Computed values

Task: estimate the r2SCAN result for the (111) Pt3Ti surface (space group #221) (L1₂ structure, 15.8-Å-thick slab relaxed in the 1×1 cell, cleavage between layers separated by 2.26 Å, mixed Pt/Ti outer layers on both sides, the Ti atom lying 0.15 Å below the outermost atom).
Answer: out-of-plane displacement Δz from the bulk site (positive outward) -0.13 angstrom, in-plane shift Δr_∥ from the bulk lattice site 0.00 angstrom, partial charge from Bader analysis 1.62 e and nearest Ti–Pt separation 2.689 angstrom

Task: estimate the harmonic transition-state theory on RPBE//rev-vdW-DF2 result for Ti(CH3)Cl3* + H* → TiCl3* + CH4* on Si/Ti-terminated C54-type TiSi2(131) (a < b < c setting).
Answer: common logarithm of the rate constant of the forward reaction in s⁻¹ per site, at 200 °C and unit coverages 6.5, common logarithm of the rate constant of the forward reaction in s⁻¹ per site, at 300 °C and unit coverages 7.7, common logarithm of the rate constant of the forward reaction in s⁻¹ per site, at 400 °C and unit coverages 8.5 and 300 °C reverse rate constant per site at unit coverages, log10(k/s⁻¹) -7.4